Computed values

We ran rev-vdW-DF2 on the reaction Ru(cod)* → Ru(cyclo[CCH2CH2CHCHCH2CH2CH])* + H* on Ru(0001) (cod: 1,5-cyclooctadiene) and found that its length of the breaking C-H bond in the transition state is 1.53 Å, its modulus of the imaginary harmonic frequency of the transition structure on a rigid slab is 852 cm⁻¹, its net atomic Bader charges summed over the adsorbate in the transition state is -0.04 e and its E_ZPE(TS) − E_ZPE(IS) is -0.15 eV.